Simulation summary

We ran SCAN+rVV10 on HfV<sub>2</sub>SnS<sub>8</sub> (P2/m, #10) (opposite spins on successive (001) layers) and found that its magnetic moment is 0.00 μB per atom.